DFT results

With DFT-PBEsol, we obtain for an As dopant on a Se site in trigonal HfZrS3Se (P3m1) (1 in 4) a computed HOMO-LUMO energy gap ΔEHL of 0.000 eV.
With PET-MAD-S 1.6 (machine-learned potential), we obtain for PbSi3C2Ge2 (Pm) (remark: doubtful: it relaxed to a cell whose proportions differ from the given one's by over 8%) a formation energy from the elements of 0.4 eV/atom.
Calculations on the (110) surface of zinc-blende GaP (F-43m) (11.7 Å film) with DFT-PBE yield an E_vac − E_VBM of 5.3 eV. In experiments on the (110) surface of GaP (F-43m), the ionisation energy is 5.98 eV (single crystal, (110) face, 1x1 surface).
Calculations on neutral interstitial Li in monoclinic GeSiO2S2 (C2) (24-atom cell) with DFT-PBEsol yield a computed maximum gap around the Fermi energy of 1.239 eV and a computed HOMO-LUMO energy gap ΔEHL of 0.000 eV.
With DFT-PBE, we obtain for the (11-20) surface of α-GeTe (R3m) (8.4 Å film) a surface formation energy of 0.2 J m⁻².
Calculations on monoclinic Fe2SbAsS2 (P21) with DFT (r2SCAN) (remark: doubtful: it includes the strain energy of another functional's geometry) yield a formation energy from the elements of -0.3 eV/atom.
With PET-MAD-S 1.6 (machine-learned potential), we obtain for rhombohedral SnGeSeTe (R3m) (remark: doubtful: it relaxed to a cell whose proportions differ from the given one's by over 8%) a formation energy from the elements of -0.2 eV/atom.
With DFT (LDA), we obtain for a (11-20)-oriented surface of rhombohedral InAlO3 (R3c) (5.2 Å film) an E_vac − E_VBM of 6.8 eV.